{"formula": "monoclinic HfO2", "sg": "P21/c", "case": "Mg on Hf's site next to interstitial H, net spin 1 μB at charge 0 and 0 μB at charge -1", "xc": "DD-r²SCAN", "remark": "one charge is never the lowest (negative U); the host also self-traps holes; such values missed their lab check", "vertical photoionization energy (hole release from charge 0) [eV]": 2.84}